Simulation summary

Crystal & Case & Theory & Remark & Result \\
\hline
interstitial hydrogen segregated at the WSi2(110)/Si(111) interface & sheet concentration of 1.95×10¹⁴ atoms/cm² & hybrid DFT (HSE06) & another sort of site lies lower; a nearly equal site gives another shift; a lone dopant may differ; an idealized interface; the same calculation in r2SCAN failed its lab check & change in electron barrier height upon doping -0.22 eV \\
Zr3Sr gate on a-HfO2 & - & DFT (r2SCAN) & a learned potential made the glass & separated-electrode WF 2.762 eV; ideal work of separation with unrelaxed surfaces 2.808 J/m2 \\
Im-3m Fe(100) with a P6_3mc BeO(11-20) overlayer & - & r2SCAN+rVV10 & this method missed its lab check & ion-clamped dielectric constant of the film perpendicular to its plane 2.95 \\
P6_3/mmc WSe2(0001) with a P4mm BaTiO3(100) overlayer & - & r2SCAN+rVV10 & - & work of separation per unit area 0.52 J/m2; minimum interfacial distance 2.96 Å \\
Fm-3m BaO(100) with a P6_3/mmc Nb2GaC(0001) overlayer & - & r2SCAN+rVV10 & this method failed a lab check: work of separation & work of separation per unit area 1.16 J/m2 \\
film of Pm-3m CsBr(110) on R-3 ZnTiO3(10-14) & - & r2SCAN+rVV10 with HSE06 band edges & - & valence band offset (CsBr relative to ZnTiO3) 0.77 eV; conduction band offset (CsBr relative to ZnTiO3) 1.57 eV \\
Pm-3m NiAl(110) with a Pm-3m CoGa(110) overlayer & - & r2SCAN+rVV10 & - & work of separation per unit area 3.90 J/m2; minimum interfacial distance 2.44 Å; ΔΦ (CoGa relative to NiAl) 0.13 eV \\
Pm-3m TbMg(100) on Fm-3m MnS(100) & - & r2SCAN+rVV10 & this method failed a lab check: work of separation & work of separation per unit area 1.96 J/m2 \\